Computed values

At the r2SCAN meta-GGA level, TiAl2 [P6/mmm] shows a magnetic moment of 0.00 μB/atom.
According to r2SCAN meta-GGA, MnKCs₂O₄ [P2₁/m] has a formation energy of -1.90 eV/atom.